Relaxed structures from a DFT study of P substituting for Al at the coincidence interface of Al-terminated θ-CuAl2(001) with Ti(0001)

They can include metastable forms and reference structures, such as a clean host or a free molecule. Learned potentials proposed many of the starting structures, and made any amorphous part.

A slab (Al59Cu30PTi60, net moment 6.4 μB), relaxed in r2SCAN with the first 33 atoms held:
150
Lattice="6.0007 6.0007 0 -12.0015 6.0007 0 0 0 32.61" pbc="T T F"
Ti -7.492 8.605 13.248
Ti 0.922 6.165 13.272
Ti -0.301 1.353 13.446
Ti -3.84 4.972 13.382
Ti 3.599 5.186 13.503
Ti -0.138 8.637 13.491
Ti -2.746 9.723 13.536
Ti -0.957 4.064 13.693
Ti -9.323 6.45 13.74
Ti -4.796 7.582 13.754
Ti 1.766 3.114 14.02
Ti -6.548 5.341 14.112
Ti -2.065 6.854 14.126
Ti -3.009 1.9 14.181
Ti -5.499 10.45 14.173
Cu -2.578 4.207 15.581
Cu 0.561 7.338 15.555
Cu -8.02 9.751 15.587
Al -4.906 3.702 15.719
Cu -11.01 6.674 15.705
Al -6.831 7.6 15.739
Al 1.985 5.353 15.826
Al -0.518 2.738 15.978
Al -9.131 5.097 15.972
Al 4.624 6.164 15.962
Al -4.099 6.186 16.127
Cu -3.94 8.69 16.074
Al -1.425 8.85 16.081
Al -0.828 5.589 16.41
Cu -6.556 5.29 16.787
Al -9.556 8.259 16.788
Al -5.887 10.033 16.922
Al -3.26 1.994 16.977
Ti -2.156 5.573 6.505
Ti -7.036 4.192 6.623
Ti 1.301 1.803 6.702
Ti 0.708 4.71 6.695
Ti 5.414 5.879 6.684
Ti 2.479 6.78 6.652
Ti -7.883 7.084 6.693
Ti -3.024 8.297 6.704
Ti -5.913 8.982 6.739
Ti -3.994 3.594 6.789
Ti -1.34 2.509 7.037
Ti -9.729 4.928 7.024
Ti 3.45 3.725 7.107
Ti -0.163 7.313 7.096
Ti -4.896 6.173 7.157
Ti -5.764 3.295 8.897
Ti -1.034 4.471 8.866
Ti 3.783 5.667 8.859
Ti -6.859 5.789 8.932
Ti -3.252 2.196 9.022
Ti 1.504 3.343 8.956
Ti -9.433 6.829 8.951
Ti -2.109 6.991 8.965
Ti -4.59 8.091 8.998
Ti -5.669 10.605 8.953
Ti 1.141 6.02 9.186
Ti -2.457 9.674 9.192
Ti -0.114 1.26 9.264
Ti -3.658 4.854 9.347
Ti -7.256 8.43 9.251
Ti 3.295 3.9 11.038
Ti -0.284 7.496 10.979
Ti -1.5 2.716 11.234
Ti -9.886 5.052 11.229
Ti -5.097 6.322 11.204
Ti -6.717 4.165 11.437
Ti 2.922 6.588 11.381
Ti 0.682 4.222 11.471
Ti -1.819 5.38 11.461
Ti -7.739 6.628 11.467
Ti -10.268 7.714 11.488
Ti -5.462 8.985 11.487
Ti -6.548 11.445 11.51
Ti -4.184 3.031 11.552
Ti -2.936 7.878 11.587
Cu 3.392 4.49 17.823
Cu -5.542 7.433 17.822
Cu 0.262 1.411 17.892
Cu -2.723 4.455 17.909
Cu 0.327 7.385 17.904
Cu -2.455 10.141 17.982
Al -9.614 6.316 18.864
Al -7.7 8.327 18.963
Al -1.666 2.41 19.141
Al -4.723 3.44 19.104
Al 1.287 3.479 19.063
Al -3.664 6.423 19.108
Al -4.567 9.374 19.111
Al -6.614 5.404 19.224
Al -0.656 5.381 19.164
Al 2.388 6.414 19.153
Al -1.691 8.238 19.222
Al -6.562 11.347 19.167
Cu 3.368 4.385 20.24
Cu 0.374 1.396 20.262
Cu -8.658 4.418 20.319
Cu -2.683 4.399 20.302
Cu 0.373 7.402 20.315
Cu -5.677 7.45 20.269
Al -3.603 2.361 21.487
Al 2.372 2.386 21.457
Al -6.613 3.459 21.506
Al -0.603 3.474 21.451
Al 1.283 5.338 21.455
Al -10.683 5.383 21.459
Al -4.729 5.388 21.475
Al 4.308 6.45 21.481
Al -7.734 6.49 21.489
Al -1.711 6.463 21.494
Al -3.614 8.355 21.509
Al -6.622 9.456 21.451
Cu 0.332 1.414 22.671
Cu -8.665 4.427 22.698
Cu -2.682 4.445 22.69
Cu 3.341 4.428 22.669
Cu -5.682 7.427 22.679
Cu 0.323 7.425 22.716
Al -1.69 2.428 23.787
Al -4.748 3.503 23.843
Al 1.283 3.474 23.823
Al 2.328 6.43 23.805
Al -4.707 9.46 23.835
Al -6.586 11.335 23.844
Al -6.632 5.396 23.869
Al -0.631 5.385 23.871
Al -9.644 6.492 23.871
Al -3.631 6.501 23.863
Al -7.74 8.407 23.858
Al -1.726 8.388 23.892
Cu -5.692 7.419 25.134
Cu 0.269 1.397 25.179
Cu -8.656 4.445 25.153
Cu -2.674 4.423 25.15
Cu 3.356 4.494 25.187
Cu 0.336 7.421 25.186
P 4.064 6.709 25.667
Al -3.642 2.406 26.078
Al 2.339 2.426 26.144
Al -6.569 3.535 26.104
Al -0.59 3.538 26.072
Al 1.21 5.318 26.083
Al -4.745 5.37 26.1
Al -7.81 6.575 26.084
Al -1.822 6.563 26.088
Al -3.664 8.405 26.135
Al -6.57 9.462 26.11
Al -4.722 11.296 26.102

A slab (Al59Cu30PTi60, net moment 5.9 μB), relaxed in r2SCAN with the first 33 atoms held:
150
Lattice="6.0007 6.0007 0 -12.0015 6.0007 0 0 0 32.61" pbc="T T F"
Ti -7.492 8.605 13.248
Ti 0.922 6.165 13.272
Ti -0.301 1.353 13.446
Ti -3.84 4.972 13.382
Ti 3.599 5.186 13.503
Ti -0.138 8.637 13.491
Ti -2.746 9.723 13.536
Ti -0.957 4.064 13.693
Ti -9.323 6.45 13.74
Ti -4.796 7.582 13.754
Ti 1.766 3.114 14.02
Ti -6.548 5.341 14.112
Ti -2.065 6.854 14.126
Ti -3.009 1.9 14.181
Ti -5.499 10.45 14.173
Cu -2.578 4.207 15.581
Cu 0.561 7.338 15.555
Cu -8.02 9.751 15.587
Al -4.906 3.702 15.719
Cu -11.01 6.674 15.705
Al -6.831 7.6 15.739
Al 1.985 5.353 15.826
Al -0.518 2.738 15.978
Al -9.131 5.097 15.972
Al 4.624 6.164 15.962
Al -4.099 6.186 16.127
Cu -3.94 8.69 16.074
Al -1.425 8.85 16.081
Al -0.828 5.589 16.41
Cu -6.556 5.29 16.787
Al -9.556 8.259 16.788
Al -5.887 10.033 16.922
Al -3.26 1.994 16.977
P -3.904 5.831 5.127
Ti -3.149 7.954 6.381
Ti -4.252 3.664 6.469
Ti 2.536 6.783 6.585
Ti 1.373 1.855 6.664
Ti 0.769 4.725 6.74
Ti -2.131 5.265 6.67
Ti 5.547 5.894 6.729
Ti -7.817 7.053 6.745
Ti -5.885 9.109 6.691
Ti -7.238 4.026 6.763
Ti -1.243 2.526 7.07
Ti 3.493 3.715 7.12
Ti -0.085 7.37 7.106
Ti -3.792 10.794 7.117
Ti -5.082 6.125 7.202
Ti 3.804 5.724 8.83
Ti -3.238 2.269 8.897
Ti -5.731 3.331 8.939
Ti -9.454 6.813 8.933
Ti -2.116 7.007 8.879
Ti 1.56 3.346 8.987
Ti -0.925 4.489 8.967
Ti -6.967 5.709 9.026
Ti -4.612 8.112 8.952
Ti -5.717 10.568 9.035
Ti 1.198 6.059 9.192
Ti -0.073 1.256 9.283
Ti -3.59 4.872 9.3
Ti -7.256 8.364 9.282
Ti -2.467 9.586 9.269
Ti 3.336 3.929 11.023
Ti -0.297 7.49 10.953
Ti -5.1 6.309 11.137
Ti -1.493 2.729 11.211
Ti -9.88 5.059 11.213
Ti 2.949 6.609 11.37
Ti -4.177 3.04 11.502
Ti -6.701 4.15 11.477
Ti 0.708 4.236 11.485
Ti -1.802 5.387 11.493
Ti -7.728 6.605 11.522
Ti -10.241 7.729 11.489
Ti -5.449 8.969 11.487
Ti -6.528 11.449 11.55
Ti -2.94 7.843 11.578
Cu 3.4 4.487 17.825
Cu -5.539 7.424 17.819
Cu 0.264 1.405 17.892
Cu -2.712 4.45 17.91
Cu 0.332 7.38 17.906
Cu -2.441 10.131 17.978
Al -9.607 6.302 18.854
Al -7.693 8.312 18.954
Al -4.696 3.416 19.137
Al 1.292 3.471 19.069
Al -3.658 6.412 19.108
Al -4.543 9.351 19.103
Al -1.657 2.406 19.15
Al -6.59 5.375 19.226
Al -0.639 5.373 19.175
Al 2.384 6.407 19.162
Al -1.678 8.227 19.234
Al -6.541 11.329 19.175
Cu 3.378 4.374 20.243
Cu 0.387 1.385 20.264
Cu -8.642 4.406 20.314
Cu -2.664 4.4 20.314
Cu -5.67 7.436 20.266
Cu 0.378 7.388 20.33
Al -3.595 2.353 21.52
Al 2.377 2.38 21.469
Al -6.59 3.435 21.523
Al -0.601 3.454 21.5
Al 1.309 5.346 21.513
Al -10.675 5.359 21.464
Al -4.708 5.363 21.491
Al -1.678 6.44 21.544
Al 4.315 6.44 21.479
Al -7.72 6.472 21.497
Al -3.593 8.335 21.522
Al -6.603 9.452 21.463
Cu 0.35 1.381 22.672
Cu -8.651 4.398 22.685
Cu -2.661 4.406 22.716
Cu 3.366 4.409 22.674
Cu -5.654 7.41 22.665
Cu 0.368 7.401 22.754
Al -1.685 2.329 23.816
Al 1.296 3.442 23.837
Al -6.592 5.357 23.837
Al -9.604 6.46 23.839
Al -7.707 8.363 23.831
Al -4.745 9.498 23.814
Al -4.682 3.436 23.943
Al -0.602 5.353 23.915
Al 2.422 6.43 23.86
Al -3.602 6.487 23.856
Al -1.69 8.368 23.889
Al 5.323 5.415 23.964
Cu 0.359 1.417 25.121
Cu -8.669 4.423 25.128
Cu 3.315 4.382 25.132
Cu -5.67 7.438 25.113
Cu -2.673 4.421 25.171
Cu 0.388 7.416 25.24
Al -3.291 2.11 26.027
Al -0.628 3.424 26.147
Al -6.582 3.543 26.116
Al 1.236 5.251 26.114
Al -4.753 5.386 26.103
Al -7.732 6.496 26.092
Al -1.768 6.526 26.129
Al -9.599 8.337 26.14
Al -3.631 8.382 26.111
Al -6.6 9.494 26.098
Al -4.746 11.326 26.091

A slab (Al59Cu30PTi60, net moment 10.1 μB), relaxed in r2SCAN with the first 33 atoms held:
150
Lattice="6.0007 6.0007 0 -12.0015 6.0007 0 0 0 32.61" pbc="T T F"
Ti -7.492 8.605 13.248
Ti 0.922 6.165 13.272
Ti -0.301 1.353 13.446
Ti -3.84 4.972 13.382
Ti 3.599 5.186 13.503
Ti -0.138 8.637 13.491
Ti -2.746 9.723 13.536
Ti -0.957 4.064 13.693
Ti -9.323 6.45 13.74
Ti -4.796 7.582 13.754
Ti 1.766 3.114 14.02
Ti -6.548 5.341 14.112
Ti -2.065 6.854 14.126
Ti -3.009 1.9 14.181
Ti -5.499 10.45 14.173
Cu -2.578 4.207 15.581
Cu 0.561 7.338 15.555
Cu -8.02 9.751 15.587
Al -4.906 3.702 15.719
Cu -11.01 6.674 15.705
Al -6.831 7.6 15.739
Al 1.985 5.353 15.826
Al -0.518 2.738 15.978
Al -9.131 5.097 15.972
Al 4.624 6.164 15.962
Al -4.099 6.186 16.127
Cu -3.94 8.69 16.074
Al -1.425 8.85 16.081
Al -0.828 5.589 16.41
Cu -6.556 5.29 16.787
Al -9.556 8.259 16.788
Al -5.887 10.033 16.922
Al -3.26 1.994 16.977
P 3.023 4.988 5.231
Ti -2.063 5.573 6.495
Ti 5.145 5.8 6.452
Ti -7.01 4.19 6.636
Ti 0.843 4.671 6.554
Ti 2.472 6.911 6.589
Ti -7.83 7.001 6.713
Ti -3.039 8.314 6.701
Ti -5.926 8.894 6.709
Ti 1.26 1.683 6.788
Ti -3.934 3.705 6.827
Ti -1.295 2.557 7.046
Ti -9.716 4.938 7.028
Ti -0.156 7.362 7.146
Ti 3.484 3.63 7.173
Ti -4.87 6.192 7.19
Ti -5.721 10.627 8.844
Ti -5.72 3.322 8.916
Ti 1.459 3.325 8.948
Ti -1.025 4.499 8.863
Ti 3.779 5.697 8.898
Ti -3.245 2.209 9.028
Ti -6.821 5.781 8.956
Ti -9.393 6.834 8.988
Ti -2.109 7.009 8.966
Ti -4.563 8.133 9.016
Ti 1.152 6 9.157
Ti -2.42 9.683 9.185
Ti -0.09 1.233 9.27
Ti -7.212 8.399 9.289
Ti -3.629 4.87 9.404
Ti 3.295 3.9 11.004
Ti -0.261 7.502 10.955
Ti -1.484 2.721 11.207
Ti -9.897 5.051 11.19
Ti -5.087 6.344 11.213
Ti 2.928 6.585 11.384
Ti -6.697 4.166 11.452
Ti 0.692 4.222 11.472
Ti -1.793 5.393 11.477
Ti -7.735 6.615 11.484
Ti -10.252 7.716 11.509
Ti -5.448 8.996 11.499
Ti -6.551 11.438 11.488
Ti -4.168 3.03 11.566
Ti -2.918 7.891 11.591
Cu 3.4 4.487 17.825
Cu -5.538 7.423 17.819
Cu 0.264 1.405 17.892
Cu -2.711 4.45 17.91
Cu 0.331 7.38 17.906
Cu -2.441 10.131 17.977
Al -9.607 6.301 18.853
Al -7.693 8.312 18.953
Al -4.695 3.415 19.137
Al 1.292 3.472 19.069
Al -3.658 6.411 19.107
Al -4.544 9.352 19.104
Al -1.658 2.405 19.151
Al -6.589 5.374 19.225
Al -0.639 5.373 19.175
Al 2.383 6.406 19.161
Al -1.678 8.227 19.235
Al -6.541 11.33 19.176
Cu 3.378 4.374 20.243
Cu 0.387 1.385 20.264
Cu -8.641 4.405 20.314
Cu -2.664 4.399 20.315
Cu -5.669 7.435 20.265
Cu 0.378 7.388 20.331
Al -3.595 2.353 21.521
Al 2.378 2.38 21.468
Al -6.59 3.435 21.523
Al -0.601 3.454 21.501
Al 1.309 5.346 21.513
Al -10.675 5.359 21.463
Al -4.708 5.362 21.491
Al -1.677 6.439 21.546
Al 4.315 6.44 21.479
Al -7.719 6.472 21.496
Al -3.592 8.334 21.522
Al -6.603 9.452 21.461
Cu 0.351 1.38 22.672
Cu -8.65 4.398 22.684
Cu -2.66 4.406 22.718
Cu 3.367 4.408 22.674
Cu -5.654 7.409 22.664
Cu 0.368 7.401 22.754
Al -1.684 2.329 23.819
Al 1.297 3.442 23.837
Al -6.591 5.356 23.836
Al -9.604 6.46 23.837
Al -7.707 8.363 23.829
Al -4.745 9.498 23.811
Al -4.681 3.435 23.944
Al -0.601 5.353 23.918
Al 2.423 6.43 23.86
Al -3.602 6.487 23.856
Al -1.692 8.368 23.888
Al 5.324 5.415 23.964
Cu 0.361 1.416 25.121
Cu -8.668 4.423 25.127
Cu 3.317 4.382 25.132
Cu -5.67 7.436 25.111
Cu -2.671 4.42 25.174
Cu 0.387 7.415 25.239
Al -3.293 2.11 26.028
Al -0.623 3.425 26.147
Al -6.583 3.542 26.115
Al 1.24 5.252 26.116
Al -4.753 5.384 26.102
Al -7.731 6.496 26.091
Al -1.774 6.532 26.128
Al -9.598 8.338 26.14
Al -3.636 8.388 26.112
Al -6.599 9.491 26.097
Al -4.745 11.325 26.09

A slab (Al60Cu30Ti60, net moment 6.3 μB), relaxed in r2SCAN with the first 33 atoms held:
150
Lattice="6.0007 6.0007 0 -12.0015 6.0007 0 0 0 32.61" pbc="T T F"
Ti -7.492 8.605 13.248
Ti 0.922 6.165 13.272
Ti -0.301 1.353 13.446
Ti -3.84 4.972 13.382
Ti 3.599 5.186 13.503
Ti -0.138 8.637 13.491
Ti -2.746 9.723 13.536
Ti -0.957 4.064 13.693
Ti -9.323 6.45 13.74
Ti -4.796 7.582 13.754
Ti 1.766 3.114 14.02
Ti -6.548 5.341 14.112
Ti -2.065 6.854 14.126
Ti -3.009 1.9 14.181
Ti -5.499 10.45 14.173
Cu -2.578 4.207 15.581
Cu 0.561 7.338 15.555
Cu -8.02 9.751 15.587
Al -4.906 3.702 15.719
Cu -11.01 6.674 15.705
Al -6.831 7.6 15.739
Al 1.985 5.353 15.826
Al -0.518 2.738 15.978
Al -9.131 5.097 15.972
Al 4.624 6.164 15.962
Al -4.099 6.186 16.127
Cu -3.94 8.69 16.074
Al -1.425 8.85 16.081
Al -0.828 5.589 16.41
Cu -6.556 5.29 16.787
Al -9.556 8.259 16.788
Al -5.887 10.033 16.922
Al -3.26 1.994 16.977
Ti -2.153 5.57 6.503
Ti -7.04 4.194 6.626
Ti 2.482 6.785 6.647
Ti 1.297 1.814 6.697
Ti 0.714 4.712 6.696
Ti 5.421 5.878 6.691
Ti -7.888 7.082 6.688
Ti -3.029 8.297 6.704
Ti -5.914 8.97 6.743
Ti -3.993 3.597 6.79
Ti -1.341 2.507 7.033
Ti -9.732 4.925 7.018
Ti 3.452 3.722 7.107
Ti -0.161 7.315 7.094
Ti -4.895 6.174 7.159
Ti -5.764 3.297 8.896
Ti -1.034 4.469 8.864
Ti 3.781 5.666 8.856
Ti -6.859 5.791 8.933
Ti -9.438 6.824 8.945
Ti -3.251 2.197 9.02
Ti 1.505 3.342 8.956
Ti -2.106 6.992 8.962
Ti -4.589 8.088 9.001
Ti -5.668 10.601 8.954
Ti 1.14 6.021 9.184
Ti -2.458 9.676 9.188
Ti -0.118 1.26 9.263
Ti -3.658 4.857 9.35
Ti -7.259 8.427 9.251
Ti 3.293 3.899 11.039
Ti -0.284 7.497 10.979
Ti -1.502 2.715 11.236
Ti -9.889 5.048 11.234
Ti -5.1 6.322 11.206
Ti -6.718 4.165 11.437
Ti 2.92 6.587 11.379
Ti 0.681 4.221 11.47
Ti -1.818 5.381 11.461
Ti -7.742 6.627 11.467
Ti -10.271 7.713 11.485
Ti -5.466 8.984 11.486
Ti -6.549 11.445 11.509
Ti -4.185 3.033 11.551
Ti -2.937 7.878 11.585
Cu 3.398 4.487 17.821
Cu -5.544 7.426 17.824
Cu 0.266 1.408 17.89
Cu -2.717 4.456 17.905
Cu 0.331 7.377 17.901
Cu -2.448 10.141 17.983
Al -9.605 6.312 18.86
Al -7.693 8.318 18.951
Al -1.661 2.41 19.135
Al -4.707 3.424 19.104
Al 1.291 3.476 19.062
Al -3.662 6.419 19.105
Al 2.391 6.408 19.146
Al -4.551 9.36 19.104
Al -6.598 5.392 19.228
Al -0.645 5.373 19.163
Al -1.685 8.232 19.221
Al -6.548 11.336 19.164
Cu 3.378 4.376 20.234
Cu 0.383 1.389 20.256
Cu -8.647 4.41 20.324
Cu -2.674 4.399 20.296
Cu -5.668 7.443 20.277
Cu 0.376 7.394 20.309
Al -9.617 8.376 21.445
Al -3.599 2.358 21.491
Al -6.601 3.446 21.512
Al -0.607 3.46 21.48
Al 1.302 5.346 21.486
Al -10.675 5.37 21.467
Al -4.714 5.376 21.483
Al -1.693 6.448 21.504
Al 4.311 6.445 21.463
Al -7.715 6.473 21.501
Al -3.605 8.348 21.523
Al -6.612 9.448 21.463
Cu 0.347 1.404 22.658
Cu -8.653 4.406 22.708
Cu -2.664 4.415 22.687
Cu 3.35 4.414 22.66
Cu -5.66 7.416 22.694
Cu 0.354 7.404 22.711
Al -1.711 2.352 23.832
Al 1.305 3.451 23.832
Al -6.601 11.353 23.833
Al -4.712 3.466 23.863
Al -6.604 5.37 23.868
Al -0.597 5.351 23.86
Al -9.604 6.467 23.851
Al -3.601 6.475 23.857
Al 2.403 6.452 23.855
Al -7.713 8.37 23.85
Al -1.697 8.359 23.884
Al -4.71 9.467 23.867
Cu 0.348 1.405 25.114
Cu -2.656 4.41 25.132
Cu 3.344 4.411 25.133
Cu -8.657 4.411 25.166
Cu -5.662 7.423 25.155
Cu 0.354 7.406 25.168
Al -3.548 2.319 26.079
Al -6.552 3.513 26.1
Al -0.587 3.468 26.08
Al 1.254 5.296 26.08
Al -4.723 5.353 26.099
Al -7.754 6.512 26.092
Al -1.733 6.477 26.104
Al 4.282 6.482 26.079
Al -9.597 8.346 26.1
Al -3.569 8.316 26.1
Al -6.582 9.51 26.093
Al -4.741 11.337 26.091
